First-principles data

hybrid DFT (HSE06) run on MgNbCo2 (Fm-3m), (110) surface, 4.2 Å film finished: net magnetization = 0.31 μB/atom
DFT (PBEsol) run on Ni7Zn3 (C2/m) finished: net magnetization = 0.16 μB/atom
SCAN+rVV10 run on Fe₂MnScC (P4/mmm) finished: net magnetization = 0.83 μB/atom
MVS run on CoPd2Ni5 (C2/m) finished: net magnetization = 0.79 μB/atom